First-principles data

Calculations on RhYF6 (#148) (at T = 300 K) with DFT-r2SCAN yield a κ_lat of 2.8 W/mK, a phonon thermal conductivity of the isotopically pure crystal of 2.8 W/mK, a lattice thermal conductivity at a grain size of 100 nm of 2.2 W/mK, a lattice heat diffusivity of 1.2 mm²/s, a constant-volume heat capacity of 2.36 MJ/(m³ K) and a heat-capacity-weighted anharmonic linewidth (% of frequency) of 3.5.
Calculations on MnGeO4 (Cmmm) (at 300 K) with r²SCAN+U yield a phononic part of the thermal conductivity for heat flow along the crystallographic a axis of 41 W/mK, a phonon thermal conductivity along b of 34 W/mK and a κ_lat (c axis) of 68 W/mK.
With DFT-r2SCAN, we obtain for Ba2GdC2O6F3 (#60) (at T = 600 K) a κ_lat of 0.94 W/mK, a phonon thermal conductivity of the isotopically pure crystal of 0.95 W/mK, a lattice thermal conductivity at a grain size of 100 nm of 0.88 W/mK, a lattice heat diffusivity of 0.37 mm²/s, a constant-volume heat capacity of 2.57 MJ/(m³ K) and a heat-capacity-weighted anharmonic linewidth (% of frequency) of 7.2.
With r²SCAN+rVV10, we obtain for Cu2Mg2Ca3Sb4 (#164) (at T = 600 K) a phononic part of the thermal conductivity for heat flow along the crystallographic a axis of 1.8 W/mK, a phonon thermal conductivity along b of 1.8 W/mK and a κ_lat (c axis) of 0.86 W/mK.
With r²SCAN+rVV10, we obtain for InSe (#12) (at T = 300 K) a κ_lat of 3.6 W/mK, a phonon thermal conductivity of the isotopically pure crystal of 3.6 W/mK, a lattice thermal conductivity at a grain size of 100 nm of 2.4 W/mK, a lattice heat diffusivity of 2.7 mm²/s, a constant-volume heat capacity of 1.34 MJ/(m³ K) and a heat-capacity-weighted anharmonic linewidth (% of frequency) of 2.5. As measured, InSe (γ, R3m) has a thermal conductivity of 1.74 W/(m K) (along c).
With DFT-r2SCAN, we obtain for scheelite-type ThGeO4 (at T = 600 K) a κ_lat of 4.4 W/mK, a phonon thermal conductivity of the isotopically pure crystal of 4.4 W/mK, a lattice thermal conductivity at a grain size of 100 nm of 3.2 W/mK, a lattice heat diffusivity of 1.5 mm²/s, a constant-volume heat capacity of 2.99 MJ/(m³ K) and a heat-capacity-weighted anharmonic linewidth (% of frequency) of 2.7.
With DFT-r2SCAN, we obtain for Cr4GaAgS8 (#216) (at T = 600 K) a κ_lat of 4.2 W/mK, a phonon thermal conductivity of the isotopically pure crystal of 4.2 W/mK, a lattice thermal conductivity at a grain size of 100 nm of 2.3 W/mK, a lattice heat diffusivity of 1.9 mm²/s, a constant-volume heat capacity of 2.18 MJ/(m³ K) and a heat-capacity-weighted anharmonic linewidth (% of frequency) of 1.8.
With r²SCAN+rVV10, we obtain for SnAgLaSe3 (#11) (at T = 300 K) a κ_lat of 0.81 W/mK, a phonon thermal conductivity of the isotopically pure crystal of 0.81 W/mK, a lattice thermal conductivity at a grain size of 100 nm of 0.69 W/mK, a lattice heat diffusivity of 0.54 mm²/s, a constant-volume heat capacity of 1.51 MJ/(m³ K) and a heat-capacity-weighted anharmonic linewidth (% of frequency) of 6.7.